Computed values

Within ωB97M-V//ωB97X-D3(BJ), the gas-phase protolysis Ir(acac)(cod) + H2O2 → Ir(OOH)(cod) + Hacac (Hacac: acetylacetone (enol), acac: acetylacetonate, cod: 1,5-cyclooctadiene) is found to have a κ_Eck at 100 °C for the highest-lying TS of 1, a κ_Eck at 200 °C for the highest-lying TS of 1, a κ_Eck at 300 °C for the highest-lying TS of 1 and a κ_Eck at 400 °C for the highest-lying TS of 1.
SiH2Br2 on the Si-terminated ZrSi2(021) surface (axes c < a < b) was studied in detailed balance with unit sticking on rev-vdW-DF2 (remark: this method missed its lab check on binding energies), where its log10 of the desorption rate constant in s⁻¹ at 200 °C equals 11.5, its log10 of the desorption rate constant in s⁻¹ at 300 °C equals 12.3 and its log10 of the desorption rate constant in s⁻¹ at 400 °C equals 12.9.
Zr on Hf's site in HfO2 in Pca21 (charge -1, spin 1/2, about C1 symmetry, nucleus: Hf with 7 O at 2.04 to 2.27 Å, 3.52 Å from the atom with the most spin) was studied in DFT-HSE06 (remark: the electron may be partly the host's own), where its net spin within the atom's Voronoi cell equals 0.004 electrons and its atomic d spin population ρd (PAW sphere) equals 0.003 electrons.
Within rev-vdW-DF2, the decomposition of SiH2I2* into SiHI2* and H* over Si-terminated C54 TiSi2(111) with CH3CH(CH3)O preadsorbed at 4.4 × 10¹⁴ cm⁻² (1.36 nm² surface supercell) (remark: the layer has a lower arrangement that the search missed; the surface itself rearranges; counts from the reactant's rearranged layer; the top may be too high, as its layer is in a higher form than the reactant's; the search may have missed a lower arrangement of the layer) is found to have a Si-H separation at the saddle point for the dissociating bond of 2.42 angstrom, an abs(ν_imag) at the TS, rigid slab of 3 1/cm, a transition-state net Bader charge of the adsorbate of -1.12 e and a ZPE correction to the forward barrier of -0.08 eV.
vapor-phase SiF2 insertion into a bond of RhH(CO)4 producing Rh(SiHF2)(CO)4 was studied in ωB97X-D3(BJ), where its d(Rh-H) for the reacting bond of reactant 1 equals 1.58 angstrom, its Mayer bond order of the first reactant's reacting rhodium–hydrogen bond equals 0.78 and its Hirshfeld atomic charge on rhodium in reactant 1 equals 0.16 e.
Within rev-vdW-DF2 with HSE06 band edges, a substitutional barium impurity at the aluminum site in ordered In0.25Al0.75P in P-43m (ordered alloy, chemical potentials referenced to the elemental phases) (remark: not converged with the cell's size; not checked against measurements) is found to have a formation energy with the Fermi level at midgap of 2.08 eV and an equilibrium charge state for a mid-gap Fermi level of -1 e.
Within r²SCAN+rVV10, a surface Cu atom (bonded to 9 Cu, and to N of the adsorbate; 0.4 Å above the adsorbate-free surface's top heavy atom; one of 3 alike) beside intact adsorbed ZrCp(NMe2)3 on bare Cu(111) surface (adsorbed at a surface density of 0.67 × 10¹⁴ per cm²) is found to have a smallest bonded Cu–Cu distance of 2.55 angstrom, a maximum Cu–Cu bond length of 2.75 angstrom and a bond length between surface Cu and adsorbate N of 2.21 angstrom.
Within DFT-HSE06, a complex of a substitutional sulfur impurity at the carbon site and interstitial carbon in 4H-SiC (4H polytype, charge +1, spin 1/2, on the hexagonal site of C, about C1 symmetry, nucleus: S with 4 Si at 2.14 to 2.20 Å, part of the defect, 2.68 Å from the atom with the most spin) is found to have a ³³S nuclear quadrupole coupling constant of 4.88 MHz, an EFG asymmetry parameter η of 0.43, a net spin within the atom's Voronoi cell of 0.021 electrons, a site-projected net spin of s character (PAW sphere) of 0.004 electrons, a p-orbital spin population in the atom's PAW sphere of 0.008 electrons and an atomic d spin population ρd (PAW sphere) of 0.003 electrons.